tetragonal Mg2MnO4 (P4122, #91)
functional: HSE06
calculated least direct gap: 4.09 eV

tetragonal AsTl4 (P4/nbm, #125)
functional: r²SCAN+rVV10
absorption of a small sphere in water (400 to 700 nm): 13 μm²/μm³
absorption of a small sphere in water (700 to 1350 nm): 4.6 μm²/μm³

orthorhombic Au4Ba3Sr3 (Amm2, #38)
functional: r²SCAN
interband ε2 (0.5 eV): 58
interband ε2 (0.75 eV): 47
interband ε2 (1 eV): 39
interband ε2 (1.25 eV): 24
interband ε2 (1.5 eV): 17
interband ε2 (2 eV): 9.6

rhombohedral Ga7Rb (R-3m, #166)
functional: r²SCAN
nearest neighbours (Ga–Ga): 2.53 Å
nearest neighbours (Rb–Ga): 3.72 Å

monoclinic BaMg11Pd (C2/m, #12)
functional: r²SCAN
colour CIELAB (L*): 90
colour CIELAB (a*): 0.00
colour CIELAB (b*): 1
colour CIELAB (C*): 1

tetragonal Ga3RhSr (I4mm, #107)
functional: r²SCAN
volume: 20 Å³ per atom

monoclinic Ca2O6ScW (P21/c, #14)
functional: r²SCAN+U
mean spins with what they induce (W): 1 μB

Ca5La (P-62m)
functional: r²SCAN
states at the Fermi level: 0.80 per eV per atom

orthorhombic CsEuMnO3 (Cmcm, #63)
functional: r²SCAN+U
electrons per atom (filled shells, Cs 5p): 5.9
band centre from the valence band top (filled shells, Cs 5p): -9.12 eV
electrons per atom (filled shells, Eu 5d): 1.2
band centre from the valence band top (filled shells, Eu 5d): -3.63 eV
electrons per atom (filled shells, Eu 4f): 6.4
band centre from the valence band top (filled shells, Eu 4f): -1.04 eV

orthorhombic GeMnY (Pnma, #62)
functional: r²SCAN
log moment slope with log volume: 0.51
hydrostatic bulk modulus: 81.5 GPa

orthorhombic CuS2SeSnY (Cmcm, #63)
functional: r²SCAN
mean electron mass: 0.57 electron masses

monoclinic C15H15Cl5Cu5N3S3 (Cm, #8)
functional: r²SCAN+rVV10
distance to the next valence band: 0.07 eV